crystal; space group; case; functional; remark; result
dried a-SiO2 with strained, exposed Si and 1.4 × 10¹⁴ free OH groups per cm²; -; "band of the rock of CH3 bonded to Si (mixed with the antisymmetric Si-C stretch of CH3 bonded to Si; the 3rd highest in wavenumber of 3 such; 3 modes per cell) at the reacting site after the step O-H* + SiMe3(NMe2) → O-SiMe3* + HNMe2, 1.5 nm² surface cell"; r2SCAN+rVV10; "one small patch, and a learned potential made the glass; the product may have lower forms"; relative contribution of the named vibration to the band 62 %
LaPd2Al2; P4/nmm; structure optimized with r2SCAN; LAK + Boltzmann transport with a constant mean free path; not checked against measurements; "orbital magnetoresistance with the field perpendicular to the current (three-axis average, field × mean free path = 100 T nm) 2.9 %; orbital magnetoresistance with the field perpendicular to the current (three-axis average, field × mean free path = 1000 T nm) 71 %; orbital Δρ/ρ (B ∥ I, three-axis average, Bℓ = 100 T nm) 1.4 %; orbital Δρ/ρ (B ∥ I, three-axis average, Bℓ = 1000 T nm) 25 %"
Re2P; Pnma; r2SCAN-optimized geometry with lattice parameters b < a < c; r2SCAN + Boltzmann transport with a constant mean free path; not checked against measurements; "orbital magnetoresistance with the field perpendicular to the current (three-axis average, field × mean free path = 100 T nm) 1.1 %; orbital magnetoresistance with the field perpendicular to the current (three-axis average, field × mean free path = 1000 T nm) 23 %; orbital Δρ/ρ (B ∥ I, three-axis average, Bℓ = 100 T nm) 0.47 %; orbital Δρ/ρ (B ∥ I, three-axis average, Bℓ = 1000 T nm) 9.3 %"
underdense amorphous InGaZnO4 of density 5.24 g/cm³; -; "Zn atom (bonded to 4 O; 3.19 Å from the defect) at interstitial H (charge -1; as H on metal; nearest metals In at 1.8 Å, In at 2.8 Å, Ga at 3.0 Å, Zn at 3.2 Å and In at 3.3 Å)"; r2SCAN; "such values missed their lab check; a learned potential made the glass; usually not the lowest form at this charge; includes a lasting rearrangement of the glass"; "C_Q (e²qQ/h) of ⁶⁷Zn 30.6 MHz; electric-field-gradient (EFG) asymmetry η 0.61"
reaction of the SiO2 model cluster Si(OH)F2-OSiH3 with HF2⁻ and NH4⁺ in water that breaks the Si–O bond; -; with 3 extra water molecules treated explicitly, 1 mol L⁻¹ preassembled etchant, via an associative pathway; ωB97M-V/SMD//B3LYP-D4; "this method missed its lab check; the change with temperature is unreliable"; "largest free energy barrier at 80 °C measured from the reactants or any preceding minimum 43.6 kJ/mol; lg(k/s⁻¹) per bond from Eyring theory at 80 °C and c(preassociated etchant) = 1 mol/L 6.4"
bond scission in C2H5* yielding C2H4* + H* on Al-terminated RuAl(100) after adsorption of an additional 9.3 Al atoms nm⁻²; -; supercell area of 1.07 nm²; RPBE//rev-vdW-DF2; -; "intrinsic activation energy of the surface step, from the adsorbed reactant 1.67 eV; reverse activation barrier from the separately adsorbed products 0.97 eV; transition-state energy relative to that on the clean surface, both referenced to the gas phase 0.58 eV"
amorphous Al2O3 with 7.2 OH per nm²; -; "Si atom (in Cl2HSi; bonded to H and 2 Cl, and to O of the surface) of reacted SiHCl3 (split into Cl2H2OSi (with OH from the slab, with no bond to the surface) and Cl (on Al)), coverage 0.90 per nm²"; HSE06 ΔSCF on r2SCAN+rVV10 geometries; "its lab check passed, but had no case like this; one small patch, and a learned potential made the glass; the surface is metastable, as it has a lower form; other products may be lower"; Si 2p3/2 BE (vs. E_vac of the adsorbate-free surface, one-point calibration to experiment) 108.08 eV
β-trisilicon tetranitride; -; H substitutional on N (HN), N position 2c on the triad axis, defect charge +2, n_defect = 1 × 10²⁰ cm⁻³, carrier–phonon scattering omitted; r2SCAN + T-matrix and Boltzmann transport; "this method missed its lab check on dopants that give free carriers; this method makes the pure crystal's conductivity far too high; rough, as a distortion around the defect is nearly unstable"; "average inverse relaxation time for phonon-defect scattering at 2 THz (mass term only) 0.026 ns⁻¹; average inverse relaxation time for phonon-defect scattering at 3 THz (mass term only) 0.17 ns⁻¹; average inverse relaxation time for phonon-defect scattering at 4 THz (mass term only) 0.33 ns⁻¹; average inverse relaxation time for phonon-defect scattering at 6 THz (mass term only) 2.1 ns⁻¹; average inverse relaxation time for phonon-defect scattering at 8 THz (mass term only) 9.1 ns⁻¹; average inverse relaxation time for phonon-defect scattering at 12 THz (mass term only) 16 ns⁻¹"